- CO-for-S substitution in a free-standing octahedral (1T) SnS2 monolayer: r²SCAN+rVV10 (remark: a lower bound, as the guest's own compounds aren't counted; not checked against measurements) E_form (neutral), Sn-rich, C from graphite and O from O2(g) 0.18 eV, E_form (neutral), S-rich, C from graphite and O from O2(g) 0.87 eV
- substitutional Cl at an inner S site in a freestanding TiS3 monolayer: r²SCAN+rVV10 (remark: depends on the cell's size; a carrier spreads over the cell; not checked against measurements) zero-charge formation energy from gaseous Cl2 and α-S -0.58 eV
- monolayer penta-PdS2 (free-standing) containing Co_Pd: HSE (remark: a hybrid suits the metal reservoir poorly; a lower bound, as the guest's own compounds aren't counted; not checked against measurements) uncharged-defect formation energy (S-rich, μ_Co from bulk hcp Co) -1.07 eV, uncharged-defect formation energy (Pd-rich, μ_Co from bulk hcp Co) 0.22 eV
- free-standing BiOCl monolayer with an H adatom: r²SCAN+rVV10 (remark: the same atoms are lower as another defect; not checked against measurements) defect formation energy in the neutral charge state, with the chemical potential set by H2 gas 2.20 eV
- Pb_Te point defect in suspended monolayer 2H-MoTe2: r²SCAN+rVV10 (remark: not checked against measurements) formation energy when neutral, from fcc Pb and solid Te 2.04 eV
- Nb on W's site beside O on Se's site in free-standing monolayer 2H-WSe2: r²SCAN+rVV10 (remark: not checked against measurements) formation energy when neutral (from bcc Nb, O2 gas, bcc W and solid Se) -2.93 eV
- free-standing 1T-PtS2 monolayer with Nb at the Pt site: r²SCAN+rVV10 (remark: not checked against measurements) formation energy when neutral (from bcc Nb and fcc Pt) -1.24 eV
- Ta on S's site in free-standing monolayer 2H-WS2: HSE (remark: not checked against measurements) energy of formation of the charge-neutral defect, using elemental bcc Ta and α-phase S as references 5.32 eV
- free-standing 1T-HfSe2 monolayer with Si at the Se site: rev-vdW-DF2 (remark: a lower bound, as the guest's own compounds aren't counted; not checked against measurements) E^f(q = 0) at the Hf-rich limit, Si chemical potential set by bulk Si in the diamond structure 2.19 eV, E^f(q = 0) at the Se-rich limit, Si chemical potential set by bulk Si in the diamond structure 4.10 eV
- F at the S site of monolayer SnS in its puckered, phosphorene-type phase (free-standing): r²SCAN+rVV10 (remark: a lower bound, as the guest's own compounds aren't counted; not checked against measurements) E_f (q = 0, Sn-rich, μ_F from F2 gas) -2.20 eV, E_f (q = 0, S-rich, μ_F from F2 gas) -1.43 eV
- an adatom of F on the Se face on free-standing monolayer WSSe (Janus 2H): r²SCAN+rVV10 (remark: not checked against measurements) defect formation energy in the neutral charge state, with the chemical potential set by F2 gas -0.63 eV
- adsorbed Pd atom (Pd_ad) on free-standing monolayer 1T-ZrS2: HSE (remark: a hybrid suits the metal reservoir poorly; not checked against measurements) E_form (neutral, fcc Pd reference) -0.02 eV